DFT results

InGa2Al3P6 (space group R3, #146) by PBEsol => hole eff. mass (directional harmonic avg.) 0.313 m0
Y4IrIn (space group F-43m, #216) by MACE-MPA-0 (machine-learned potential) => formation energy -0.59 eV atom⁻¹
Pt2OCl2 (space group I4_1/amd, #141) by r2SCAN => average volume per atom 20.9 Å³ per atom
Nb2Mo2S7Se (space group P3m1), neutral S vacancy (site 7 of 7), 36-atom cell, from the pure elements by TM (remark: doubtful: it includes the strain energy of another functional's geometry) => E_f 2.97 eV
Hf6AgSb2 (space group P-62m) by SevenNet-l3i5 (machine-learned potential) => bulk modulus K 116 GPa
(001)-oriented Ir4InSe8 surface (space group F-43m, #216), 5.3 Å film by HSE06 => calculated Eg 0.00 eV
Mo3Pd13 (space group Amm2, #38), neutral molybdenum vacancy (V_Mo) (next to 1 Mo and 11 Pd), 32-atom cell by r2SCAN => average displacement of first-nearest-neighbor atoms away from the defect site -0.004 angstrom, largest host-atom relaxation distance 0.114 angstrom
Zn2GeSiN4 (space group I-42m, #121), neutral silicon on the germanium site (Si_Ge), 40-atom cell by B1WC => calculated widest gap in the density of states around EF 3.214 eV, calculated E_gap (HOMO-LUMO) 3.214 eV
(10-10)-oriented Zr2V3Pt surface (space group P6_3/mmc, #194), 13.2 Å film by HSEsol => calculated Eg 0.00 eV
RbScTe2 (space group P63/mmc), (11-20) surface, 4.3 Å film by r2SCAN => surface energy per unit area 0.23 J/m2
NbTi2SnS8 (space group C2, #5) by r2SCAN (remark: doubtful: it includes the strain energy of another functional's geometry) => formation energy -1.13 eV atom⁻¹
B2 DyCd by r2SCAN => average volume per atom 26.7 Å³ per atom